{"formula": "Au₈Pd₄Ca", "sg": "C2/m, #12", "case": "neutral Ca_Pd, 26-atom cell, from the pure elements", "xc": "SevenNet-l3i5 (machine-learned potential)", "energy of formation [eV]": -1.0}
{"formula": "AlIr₅Mg₂B₂", "sg": "P4/mbm, #127", "case": "neutral V_Ir (14-fold site), 40-atom cell, from the pure elements", "xc": "SevenNet-l3i5 (machine-learned potential)", "energy of formation [eV]": 1.5}
{"formula": "Al₄InP₄Sb", "sg": "R3m, #160", "case": "neutral P_In, 40-atom cell, from the pure elements", "xc": "rev-vdW-DF2", "remark": "doubtful: it includes the strain energy of another functional's geometry", "energy of formation [eV]": 1.7}
{"formula": "Mg2FeO4", "sg": "Fddd", "case": "neutral Fe-on-Mg antisite, 28-atom cell, from the pure elements", "xc": "hybrid DFT (HSE06)", "remark": "doubtful: it includes the strain energy of another functional's geometry", "energy of formation [eV]": -1.5}
{"formula": "Cu₃Ni₂Ba", "sg": "Cmcm, #63", "case": "neutral V_Ba, 24-atom cell, from the pure elements", "xc": "hybrid DFT (HSE06)", "remark": "doubtful: it includes the strain energy of another functional's geometry", "energy of formation [eV]": 2.3}
{"formula": "BeB2C2", "sg": "Pmmn", "case": "neutral C vacancy (site 2 of 3), 40-atom cell, from the pure elements", "xc": "DFT (LDA)", "remark": "doubtful: it includes the strain energy of another functional's geometry", "energy of formation [eV]": 4.5}
{"formula": "Ni₄Co₃W", "sg": "I4/mmm, #139", "case": "neutral V_W, 32-atom cell, from the pure elements", "xc": "DFT (PBEsol)", "energy of formation [eV]": 2.0}
{"formula": "Sr4GeS5", "sg": "I4", "case": "neutral S-on-Ge antisite, 40-atom cell, from the pure elements", "xc": "PET-MAD-S 1.6 (machine-learned potential)", "energy of formation [eV]": 2.0}
{"formula": "TiNb", "sg": "I4/mmm", "case": "neutral Ti-on-Nb antisite (site 2 of 2), 32-atom cell, Ti-rich", "xc": "hybrid DFT (HSE06)", "remark": "doubtful: it includes the strain energy of another functional's geometry", "energy of formation [eV]": 0.0}
{"formula": "Cd₂SrGe₂", "sg": "I4/mmm, #139", "case": "neutral Cd_Ge, 25-atom cell, from the pure elements", "xc": "DFT (PBEsol)", "energy of formation [eV]": -0.1}
{"formula": "Hf2TiMo3N6", "sg": "P1", "case": "neutral Hf vacancy (site 1 of 2), 36-atom cell, from the pure elements", "xc": "DFT (PBEsol)", "energy of formation [eV]": 4.3}
{"formula": "Cu₄Au₂Pt₃", "sg": "C2/m, #12", "case": "neutral Cu_Pt (next to 3 Au, 6 Cu and 3 Pt), 36-atom cell, from the pure elements", "xc": "hybrid DFT (HSE06)", "remark": "doubtful: it includes the strain energy of another functional's geometry", "energy of formation [eV]": -0.2}
{"formula": "C15 Fe₂Yb", "case": "neutral Hᵢ, 24-atom cell, Yb-rich", "xc": "DFT (PBEsol)", "energy of formation [eV]": -0.4}
{"formula": "Si₆Ge₅Sn", "sg": "P-4m2, #115", "case": "neutral Hᵢ, 24-atom cell, from the pure elements", "xc": "DFT (r2SCAN)", "energy of formation [eV]": 1.6}
{"formula": "Ta₂ScBa₃O₉", "sg": "P-3m1, #164", "case": "neutral Oᵢ, 30-atom cell, from the pure elements", "xc": "DFT (PBEsol)", "energy of formation [eV]": -1.1}
{"formula": "Ga2AlP3", "sg": "P3m1", "case": "neutral Ga-on-P antisite (site 1 of 6), 36-atom cell, from the pure elements", "xc": "DFT (PBEsol)", "energy of formation [eV]": 2.5}
{"formula": "Ca2SbAt", "sg": "R-3m", "case": "neutral At vacancy, 28-atom cell, from the pure elements", "xc": "WC", "remark": "doubtful: it includes the strain energy of another functional's geometry", "energy of formation [eV]": 3.4}
{"formula": "BiAu₃Pd₁₂", "sg": "P4/mmm, #123", "case": "neutral V_Au (site 1 of 2), 32-atom cell, from the pure elements", "xc": "PET-OMAD-S (machine-learned potential)", "energy of formation [eV]": 1.8}
{"formula": "Ga₂PtRh₃", "sg": "P2/m, #10", "case": "neutral Oᵢ, 24-atom cell, from the pure elements", "xc": "DFT (r2SCAN)", "energy of formation [eV]": 0.8}
{"formula": "Ru₄ZrHf₃", "sg": "Pmmm, #47", "case": "neutral V_Hf (site 2 of 2), 32-atom cell, from the pure elements", "xc": "DFT (PBEsol)", "energy of formation [eV]": 4.1}
{"formula": "Ga₆Fe₆Y", "sg": "Immm, #71", "case": "neutral V_Fe (site 2 of 2), 26-atom cell, from the pure elements", "xc": "PET-OMat-S (machine-learned potential)", "energy of formation [eV]": 1.7}
{"formula": "U₂N₂Te", "sg": "P-3m1, #164", "case": "neutral V_U, 30-atom cell, from the pure elements", "xc": "DFT (r2SCAN)", "remark": "doubtful: it includes the strain energy of another functional's geometry", "energy of formation [eV]": 4.5}
{"formula": "In4Al3P7", "sg": "R3m", "case": "neutral P-on-Al antisite (site 2 of 3), 42-atom cell, from the pure elements", "xc": "DFT (PBEsol)", "energy of formation [eV]": 2.7}
{"formula": "Sc4CN", "sg": "P2/m", "case": "neutral Sc vacancy (next to 1 C and 2 N), 24-atom cell, from the pure elements", "xc": "DFT (PBEsol)", "energy of formation [eV]": 3.2}